Formula & Space group & System & Theory & Remark & Result \\
\hline
fluorinated wurtzite ZnO(10-10), with 11.9 F per nm² & - & surface Zn atom (bonded to 2 F and O, and to Cl of the adsorbate; 1.2 Å below the adsorbate-free surface's top heavy atom) beside reacted TaCl5 (split into Cl4Ta (on F, O and Zn) and Cl (on Zn)), coverage 0.75 per nm² & HSE06 ΔSCF on r2SCAN+rVV10 geometries & its lab check passed, but had no case like this; the surface is metastable, as it has a lower form; other products may be lower & E_B(Zn 2p3/2) − E_B(substrate Zn 2p3/2) 0.53 eV \\
monoclinic ZrO2 & P21/c & Cl on O's site next to N on O's site, charge -1, spin 1/2, on the O site with 4 Zr at a mean 2.21 Å and the O site with 3 Zr at a mean 2.09 Å, about C1 symmetry, nucleus: Zr with 6 O at 2.10 to 2.28 Å and 1 Cl at 2.42 Å, with the most spin & PBEsol on HSE06 geometries & not checked against measurements & e²qQ/h (⁹¹Zr) -21.1 MHz \\
Ti segregated to the coincidence interface between Rh(111) and TiN(001) & - & solute coverage 1 atom per 1.00 nm², 16:11 coincidence cell, 4.3° rotation, TiN strained 2.4% and -0.8% & DFT (PBEsol) & the same calculation in r2SCAN missed its lab check; an idealized interface, with no sites tried inside the TiN & Rice-Wang ΔW_sep per solute, solute retained on the cleaved TiN surface (< 0 embrittling) 4.72 eV \\
wurtzite aluminum nitride & P63mc, No. 186 & hafnium-nitrogen pair (Hf_Al–N_i), charge +1, spin 1/2, about C1 symmetry, nucleus: Al with 4 N at 1.80 to 1.86 Å, 1.8 Å from the atom with the most spin & r2SCAN on HSE06 geometries & - & quadrupole coupling constant C_Q(²⁷Al) 5.52 MHz; Voronoi spin population of the atom 0.006 electrons \\
(101) face of alpha-cristobalite SiO2 carrying 4.9 hydroxyls per square nanometre as single silanols & - & C atom (in C12H31AlN3; bonded to 3 H and C; 1.8 Å above the adsorbate-free surface's top heavy atom; one of 3 alike) of reacted Al(NEt2)3 (turned into C12H31AlN3 (with H from the slab, on O)), 0.61 nm⁻² coverage & PBEsol ΔSCF on r2SCAN+rVV10 geometries & not checked against measurements; other products may be lower & core-level C 1s binding-energy shift (relative to C bonded to 3 H and C in gaseous Al(NEt2)3) 0.48 eV \\
α-AlF3(01-12) at its fivefold site & - & reaction Al(CF3COO)2* + F* → Al vacancy + AlF(CF3COO)2(g) at a top Al atom (originally bonded to 5 F), 1.92 nm² cell & r2SCAN+rVV10 & not checked against measurements; a state may be metastable & energy required for desorption of the etch product 6.45 eV \\
wurtzite gallium(III) nitride & P63mc, No. 186 & calcium-zinc pair (CaGa–ZnGa), charge -1, spin 1/2, about Cs symmetry, nucleus: Ga with 4 N at 1.91 to 1.96 Å, 3.42 Å from the atom with the most spin, mean of 2 alike & HSE06 hybrid DFT & - & ⁶⁹Ga nuclear quadrupole coupling eQV_zz/h -11.8 MHz; asymmetry parameter of the electric-field-gradient (EFG) tensor 0.62; Voronoi spin population of the atom -0.002 electrons; N_p↑ − N_p↓ in the atom's PAW sphere -0.001 electrons \\
rutile titania & - & substitutional tungsten on the titanium site (WTi), charge 0, spin 1, about Cs symmetry, nucleus: Ti with 6 O at 1.88 to 2.01 Å, 2.89 Å from the atom with the most spin & DD-PBE0 on HSE06 geometries & not checked against measurements & C_Q(⁴⁷Ti) 20.6 MHz \\